First-principles data

When the uncharged aqueous species [Sn(HO₂)₂(OH)₂(H₂O)₂] (octahedral, singlet, ligand bound by 2 O, protonated at O ×2; ligand, in any protonation state: peroxide) is calculated with B3LYP-D4/C-PCM with no outer waters, the highest harmonic frequency is 3798 cm^-1.